Calculated properties

gaseous Rh(MeCp)2, name: bis(methylcyclopentadienyl)rhodium by G0W0@ωB97X-D3(BJ)//ωB97X-D3(BJ) (remark: not checked against measurements) → binding energy of occupied level 7 (counted from the highest, with levels of like energy grouped) 8.4 eV, binding energy of occupied level 8 (counted from the highest, with levels of like energy grouped) 8.4 eV, binding energy of occupied level 9 (counted from the highest, with levels of like energy grouped) 9.6 eV, binding energy of occupied level 10 (counted from the highest, with levels of like energy grouped) 9.9 eV, binding energy of occupied level 11 (counted from the highest, with levels of like energy grouped) 10.6 eV, binding energy of occupied level 12 (counted from the highest, with levels of like energy grouped) 12.0 eV
gaseous N2F4, name: tetrafluorohydrazine by G0W0@ωB97X-D3(BJ)//ωB97X-D3(BJ) → binding energy of occupied level 7 (counted from the highest, with levels of like energy grouped) 19.3 eV
gaseous 4-FC6H4NH2, name: 4-fluoroaniline by G0W0@ωB97X-D3(BJ)//ωB97X-D3(BJ) → binding energy of occupied level 7 (counted from the highest, with levels of like energy grouped) 13.9 eV, binding energy of occupied level 8 (counted from the highest, with levels of like energy grouped) 14.8 eV, binding energy of occupied level 9 (counted from the highest, with levels of like energy grouped) 15.3 eV, binding energy of occupied level 10 (counted from the highest, with levels of like energy grouped) 15.9 eV, binding energy of occupied level 11 (counted from the highest, with levels of like energy grouped) 16.0 eV, binding energy of occupied level 12 (counted from the highest, with levels of like energy grouped) 17.3 eV
gaseous C3F6, name: hexafluoropropene by G0W0@ωB97X-D3(BJ)//ωB97X-D3(BJ) → binding energy of occupied level 7 (counted from the highest, with levels of like energy grouped) 17.8 eV, binding energy of occupied level 8 (counted from the highest, with levels of like energy grouped) 19.4 eV, binding energy of occupied level 9 (counted from the highest, with levels of like energy grouped) 19.8 eV
gaseous GeMeF2, name: difluoro(methyl)germanium by G0W0@ωB97X-D3(BJ)//ωB97X-D3(BJ) (remark: not checked against measurements) → binding energy of occupied level 7 (counted from the highest, with levels of like energy grouped) 15.2 eV, binding energy of occupied level 8 (counted from the highest, with levels of like energy grouped) 15.2 eV, binding energy of occupied level 9 (counted from the highest, with levels of like energy grouped) 15.4 eV, binding energy of occupied level 10 (counted from the highest, with levels of like energy grouped) 15.4 eV, binding energy of occupied level 11 (counted from the highest, with levels of like energy grouped) 15.5 eV, binding energy of occupied level 12 (counted from the highest, with levels of like energy grouped) 15.8 eV
gaseous TiCpMe3, name: (cyclopentadienyl)trimethyltitanium by G0W0@ωB97X-D3(BJ)//ωB97X-D3(BJ) (remark: not checked against measurements) → binding energy of occupied level 7 (counted from the highest, with levels of like energy grouped) 13.6 eV, binding energy of occupied level 8 (counted from the highest, with levels of like energy grouped) 14.0 eV, binding energy of occupied level 9 (counted from the highest, with levels of like energy grouped) 17.8 eV, binding energy of occupied level 10 (counted from the highest, with levels of like energy grouped) 18.2 eV, binding energy of occupied level 11 (counted from the highest, with levels of like energy grouped) 21.1 eV, binding energy of occupied level 12 (counted from the highest, with levels of like energy grouped) 22.8 eV
gaseous IrBr3, name: iridium tribromide by G0W0@ωB97X-D3(BJ)//ωB97X-D3(BJ) (remark: not checked against measurements) → binding energy of occupied level 7 (counted from the highest, with levels of like energy grouped) 10.9 eV, binding energy of occupied level 8 (counted from the highest, with levels of like energy grouped) 11.3 eV, binding energy of occupied level 9 (counted from the highest, with levels of like energy grouped) 11.8 eV, binding energy of occupied level 10 (counted from the highest, with levels of like energy grouped) 11.9 eV, binding energy of occupied level 11 (counted from the highest, with levels of like energy grouped) 11.9 eV, binding energy of occupied level 12 (counted from the highest, with levels of like energy grouped) 12.1 eV
gaseous HiPr-fmd, name: N,N'-diisopropylformamidine by G0W0@ωB97X-D3(BJ)//ωB97X-D3(BJ) → binding energy of occupied level 7 (counted from the highest, with levels of like energy grouped) 13.3 eV, binding energy of occupied level 8 (counted from the highest, with levels of like energy grouped) 13.4 eV, binding energy of occupied level 9 (counted from the highest, with levels of like energy grouped) 13.9 eV, binding energy of occupied level 10 (counted from the highest, with levels of like energy grouped) 14.1 eV, binding energy of occupied level 11 (counted from the highest, with levels of like energy grouped) 14.7 eV, binding energy of occupied level 12 (counted from the highest, with levels of like energy grouped) 15.4 eV
gaseous CH3CF2, name: 1,1-difluoroethyl radical by G0W0@ωB97X-D3(BJ)//ωB97X-D3(BJ) (remark: not checked against measurements) → binding energy of occupied level 7 (counted from the highest, with levels of like energy grouped) 15.7 eV, binding energy of occupied level 8 (counted from the highest, with levels of like energy grouped) 15.9 eV, binding energy of occupied level 9 (counted from the highest, with levels of like energy grouped) 16.4 eV, binding energy of occupied level 10 (counted from the highest, with levels of like energy grouped) 17.5 eV, binding energy of occupied level 11 (counted from the highest, with levels of like energy grouped) 18.1 eV, binding energy of occupied level 12 (counted from the highest, with levels of like energy grouped) 18.5 eV
gaseous WH2F2, name: difluorodihydridotungsten by G0W0@ωB97X-D3(BJ)//ωB97X-D3(BJ) (remark: not checked against measurements; a ground state's spin is unsure) → binding energy of occupied level 7 (counted from the highest, with levels of like energy grouped) 15.4 eV, binding energy of occupied level 8 (counted from the highest, with levels of like energy grouped) 15.7 eV, binding energy of occupied level 9 (counted from the highest, with levels of like energy grouped) 16.1 eV, binding energy of occupied level 10 (counted from the highest, with levels of like energy grouped) 16.5 eV, binding energy of occupied level 11 (counted from the highest, with levels of like energy grouped) 16.9 eV, binding energy of occupied level 12 (counted from the highest, with levels of like energy grouped) 36.5 eV
gaseous Ru(CO)2(PF3), name: dicarbonyl(trifluorophosphine)ruthenium by G0W0@ωB97X-D3(BJ)//ωB97X-D3(BJ) (remark: not checked against measurements) → binding energy of occupied level 7 (counted from the highest, with levels of like energy grouped) 15.8 eV, binding energy of occupied level 8 (counted from the highest, with levels of like energy grouped) 15.9 eV, binding energy of occupied level 9 (counted from the highest, with levels of like energy grouped) 15.9 eV, binding energy of occupied level 10 (counted from the highest, with levels of like energy grouped) 16.2 eV, binding energy of occupied level 11 (counted from the highest, with levels of like energy grouped) 17.3 eV, binding energy of occupied level 12 (counted from the highest, with levels of like energy grouped) 18.5 eV
gaseous AsH(OiPr)2, name: diisopropoxyarsine by G0W0@ωB97X-D3(BJ)//ωB97X-D3(BJ) → binding energy of occupied level 7 (counted from the highest, with levels of like energy grouped) 13.1 eV, binding energy of occupied level 8 (counted from the highest, with levels of like energy grouped) 13.4 eV, binding energy of occupied level 9 (counted from the highest, with levels of like energy grouped) 13.6 eV, binding energy of occupied level 10 (counted from the highest, with levels of like energy grouped) 13.8 eV, binding energy of occupied level 11 (counted from the highest, with levels of like energy grouped) 14.7 eV, binding energy of occupied level 12 (counted from the highest, with levels of like energy grouped) 15.2 eV
gaseous ScH(OMe)2, name: hydridodimethoxoscandium by G0W0@ωB97X-D3(BJ)//ωB97X-D3(BJ) (remark: not checked against measurements) → binding energy of occupied level 7 (counted from the highest, with levels of like energy grouped) 21.9 eV, binding energy of occupied level 8 (counted from the highest, with levels of like energy grouped) 29.9 eV, binding energy of occupied level 9 (counted from the highest, with levels of like energy grouped) 39.0 eV
gaseous Ru(C6H6)(C4H6), name: (benzene)(butadiene)ruthenium by G0W0@ωB97X-D3(BJ)//ωB97X-D3(BJ) (remark: not checked against measurements) → binding energy of occupied level 7 (counted from the highest, with levels of like energy grouped) 10.8 eV, binding energy of occupied level 8 (counted from the highest, with levels of like energy grouped) 12.3 eV, binding energy of occupied level 9 (counted from the highest, with levels of like energy grouped) 12.5 eV, binding energy of occupied level 10 (counted from the highest, with levels of like energy grouped) 12.7 eV, binding energy of occupied level 11 (counted from the highest, with levels of like energy grouped) 13.2 eV, binding energy of occupied level 12 (counted from the highest, with levels of like energy grouped) 13.2 eV
gaseous RuBr2, name: ruthenium dibromide by G0W0@ωB97X-D3(BJ)//ωB97X-D3(BJ) (remark: not checked against measurements) → binding energy of occupied level 7 (counted from the highest, with levels of like energy grouped) 11.6 eV, binding energy of occupied level 8 (counted from the highest, with levels of like energy grouped) 11.9 eV, binding energy of occupied level 9 (counted from the highest, with levels of like energy grouped) 12.7 eV, binding energy of occupied level 10 (counted from the highest, with levels of like energy grouped) 13.0 eV, binding energy of occupied level 11 (counted from the highest, with levels of like energy grouped) 13.5 eV, binding energy of occupied level 12 (counted from the highest, with levels of like energy grouped) 14.3 eV
gaseous Ta(NtBu)Cl, name: (tert-butylimido)chlorotantalum by G0W0@ωB97X-D3(BJ)//ωB97X-D3(BJ) (remark: not checked against measurements; spin-contaminated) → binding energy of occupied level 7 (counted from the highest, with levels of like energy grouped) 13.2 eV, binding energy of occupied level 8 (counted from the highest, with levels of like energy grouped) 13.3 eV, binding energy of occupied level 9 (counted from the highest, with levels of like energy grouped) 14.0 eV, binding energy of occupied level 10 (counted from the highest, with levels of like energy grouped) 15.3 eV, binding energy of occupied level 11 (counted from the highest, with levels of like energy grouped) 15.6 eV, binding energy of occupied level 12 (counted from the highest, with levels of like energy grouped) 17.8 eV
gaseous TiEtCl2, name: dichloro(ethyl)titanium by G0W0@ωB97X-D3(BJ)//ωB97X-D3(BJ) (remark: not checked against measurements) → binding energy of occupied level 7 (counted from the highest, with levels of like energy grouped) 13.0 eV, binding energy of occupied level 8 (counted from the highest, with levels of like energy grouped) 13.0 eV, binding energy of occupied level 9 (counted from the highest, with levels of like energy grouped) 13.6 eV, binding energy of occupied level 10 (counted from the highest, with levels of like energy grouped) 14.3 eV, binding energy of occupied level 11 (counted from the highest, with levels of like energy grouped) 15.9 eV, binding energy of occupied level 12 (counted from the highest, with levels of like energy grouped) 16.4 eV
gaseous ScMe2, name: dimethylscandium by G0W0@ωB97X-D3(BJ)//ωB97X-D3(BJ) (remark: not checked against measurements) → binding energy of occupied level 7 (counted from the highest, with levels of like energy grouped) 38.6 eV
gaseous PdBr2, name: palladium dibromide by G0W0@ωB97X-D3(BJ)//ωB97X-D3(BJ) (remark: not checked against measurements) → binding energy of occupied level 7 (counted from the highest, with levels of like energy grouped) 13.0 eV, binding energy of occupied level 8 (counted from the highest, with levels of like energy grouped) 13.1 eV, binding energy of occupied level 9 (counted from the highest, with levels of like energy grouped) 23.8 eV
gaseous BMe(NH2)2, name: diamino(methyl)borane by G0W0@ωB97X-D3(BJ)//ωB97X-D3(BJ) → binding energy of occupied level 7 (counted from the highest, with levels of like energy grouped) 16.9 eV, binding energy of occupied level 8 (counted from the highest, with levels of like energy grouped) 17.6 eV
gaseous Mn(CO)4, name: tetracarbonylmanganese by G0W0@ωB97X-D3(BJ)//ωB97X-D3(BJ) (remark: not checked against measurements; a ground state's spin is unsure) → binding energy of occupied level 7 (counted from the highest, with levels of like energy grouped) 14.7 eV, binding energy of occupied level 8 (counted from the highest, with levels of like energy grouped) 15.7 eV, binding energy of occupied level 9 (counted from the highest, with levels of like energy grouped) 16.0 eV, binding energy of occupied level 10 (counted from the highest, with levels of like energy grouped) 16.3 eV, binding energy of occupied level 11 (counted from the highest, with levels of like energy grouped) 16.6 eV, binding energy of occupied level 12 (counted from the highest, with levels of like energy grouped) 18.9 eV
gaseous Te(SiH3), name: (silyl)tellurium by G0W0@ωB97X-D3(BJ)//ωB97X-D3(BJ) (remark: not checked against measurements) → binding energy of occupied level 7 (counted from the highest, with levels of like energy grouped) 17.2 eV, binding energy of occupied level 8 (counted from the highest, with levels of like energy grouped) 17.6 eV, binding energy of occupied level 9 (counted from the highest, with levels of like energy grouped) 19.4 eV, binding energy of occupied level 10 (counted from the highest, with levels of like energy grouped) 20.1 eV
gaseous Ir(hfac)(CO)2, name: dicarbonyl(hexafluoroacetylacetonato)iridium by G0W0@ωB97X-D3(BJ)//ωB97X-D3(BJ) (remark: not checked against measurements) → binding energy of occupied level 7 (counted from the highest, with levels of like energy grouped) 13.1 eV, binding energy of occupied level 8 (counted from the highest, with levels of like energy grouped) 14.8 eV, binding energy of occupied level 9 (counted from the highest, with levels of like energy grouped) 15.2 eV, binding energy of occupied level 10 (counted from the highest, with levels of like energy grouped) 15.3 eV, binding energy of occupied level 11 (counted from the highest, with levels of like energy grouped) 15.7 eV, binding energy of occupied level 12 (counted from the highest, with levels of like energy grouped) 16.1 eV
gaseous RuOBr2, name: dibromooxoruthenium by G0W0@ωB97X-D3(BJ)//ωB97X-D3(BJ) (remark: not checked against measurements; a ground state's spin is unsure) → binding energy of occupied level 7 (counted from the highest, with levels of like energy grouped) 12.3 eV, binding energy of occupied level 8 (counted from the highest, with levels of like energy grouped) 13.1 eV, binding energy of occupied level 9 (counted from the highest, with levels of like energy grouped) 15.8 eV, binding energy of occupied level 10 (counted from the highest, with levels of like energy grouped) 16.3 eV, binding energy of occupied level 11 (counted from the highest, with levels of like energy grouped) 24.2 eV, binding energy of occupied level 12 (counted from the highest, with levels of like energy grouped) 30.4 eV